{"formula": "Li₃As", "sg": "P6₃/mmc", "xc": "r2SCAN meta-GGA", "distance to the next valence band [eV]": 0.00}